Calculations on the reaction Sn(tfac)4* + 4 H* (on O) → Sn vacancy holding 4 H + Sn(tfac)4(g) (tfac = trifluoroacetylacetonate) at a top Sn atom (originally bonded to 5 O) on bare rutile SnO2(110) (1.29 nm² cell) with r2SCAN+rVV10 (remark: not checked against measurements; a state may be metastable; crowded by its periodic images; sensitive to the slab's thickness) yield a desorption energy of the etch product of 3.72 eV.
With rev-vdW-DF2//r2SCAN+rVV10, we obtain for the reaction Hf(hfac)2* + 2 F* → Hf vacancy + HfF2(hfac)2(g) at a top Hf atom (originally bonded to 6 F) on HfF4(-111) (cell area 1.78 nm²) (remark: not checked against measurements) a desorption energy of the etch product of 2.57 eV.
With rev-vdW-DF2//r2SCAN+rVV10, we obtain for the reaction Cu(dmae)* → Cu vacancy + Cu(dmae)(g) (dmae = 2-dimethylaminoethoxide) at a top Cu atom (originally bonded to 3 Cl) on CuCl(110) (cell area 1.60 nm²) (remark: not checked against measurements; the whole slab distorted, so it may not be the real surface) a desorption energy of the etch product of 3.10 eV.
Calculations on the reaction Hf(NH3)2* + 4 F* → Hf vacancy + HfF4(NH3)2(g) at a top Hf atom (originally bonded to 6 F) on amorphous HfOF2 (1.39 nm² cell) with HSE06-D3(BJ)//r2SCAN+rVV10 (remark: not checked against measurements; a state may be metastable; one site of one small amorphous model) yield a desorption energy of the etch product of 3.35 eV.
Calculations on the reaction Al(NH3)2* + 3 F* → Al vacancy + AlF3(NH3)2(g) at a top Al atom (originally bonded to 6 F) on α-AlF3(01-12) at its sixfold site (1.92 nm² cell) with r2SCAN+rVV10 (remark: not checked against measurements; a state may be metastable) yield a desorption energy of the etch product of 4.84 eV.
Calculations on the reaction Cd(acac)* + F* → Cd vacancy + CdF(acac)(g) at a top Cd atom (originally bonded to 7 F) on CdF2(111) (cell area 1.50 nm²) with ωB97M-V//r2SCAN+rVV10 (remark: not checked against measurements) yield a desorption energy of the etch product of 4.35 eV.
Calculations on the reaction Ga(NMe2)* + 2 F* → GaF2(NMe2)(g) at the added Ga atom (originally bonded to 6 F) on GaF3(01-12) with one added GaF3 unit (2.01 nm² cell) with HSE06-D3(BJ)//r2SCAN+rVV10 (remark: not checked against measurements; a state may be metastable) yield a desorption energy of the etch product of 3.07 eV.
With RPBE//r2SCAN+rVV10, we obtain for the reaction Mn(en)* + 2 Cl* → Mn vacancy + MnCl2(en)(g) (en = ethylenediamine) at a top Mn atom (originally bonded to 5 Cl) on MnCl2(10-14) (1.58 nm² cell) (remark: not checked against measurements) a desorption energy of the etch product of 0.53 eV.